DFT results

When the (100) face of orthorhombic TiCs2As2O8 (Pnma) is calculated with the study of adsorption in HSE06 (starting from r2SCAN's structures), the H adsorption energy (HSE06) is 0.00 eV.

When the (20-1) face of monoclinic Cu7Li5 (C2/m) is calculated with the study of adsorption in HSE06 (starting from r2SCAN's structures) (remark: on one of two sides that nearly tie), the H adsorption energy (HSE06) is -0.42 eV and the E_ads(H) − E_ads(S) (HSE06) is 2.11 eV.

We ran the study of adsorption in HSE06 (starting from r2SCAN's structures) on the (11-20) face of rhombohedral IrCa4O6 (R-3c) and found that its H adsorption energy (HSE06) is -1.11 eV.

When the (001) surface of Hf4N5 (I4/m) is calculated with the study of adsorption in HSE06 (starting from r2SCAN's structures), the H adsorption energy (HSE06) is -0.043 eV.

We ran the study of adsorption in HSE06 (starting from r2SCAN's structures) on the (0001) face of hexagonal Hf3GaN2 (P6_3/mmc) and found that its H adsorption energy (HSE06) is -1.44 eV, its N adsorption energy (HSE06) is -3.29 eV and its E_ads(H) − E_ads(N) (HSE06) is 1.85 eV.

We ran the study of adsorption in HSE06 (starting from r2SCAN's structures) on the (10-10) face of hexagonal Nb3Te4 (P6_3/m) and found that its H adsorption energy (HSE06) is -1.12 eV.